When the recoil ejection of F from the surface of H-passivated Si(100)-2×1 (one H on every dimer atom) after an uptake of 1.7 HF/nm² (PKA: F with 1 F–Si bond to the surface, depth from topmost atom: 0.13 Å, E_PKA = 7.781 eV, direction: outward normal, cell: 1.18 nm², temperature: 0 K, one trajectory) is calculated with r²SCAN molecular dynamics, the height gained by the fluorine atom after 6.26 fs is 0.54 angstrom, the height gained by the fluorine atom after 13.45 fs is 1.07 angstrom, the height gained by the fluorine atom after 20.51 fs is 1.50 angstrom, the height gained by the fluorine atom after 31.01 fs is 2.03 angstrom, the height gained by the fluorine atom after 43.01 fs is 2.51 angstrom and the height gained by the fluorine atom after 58.01 fs is 3.02 angstrom.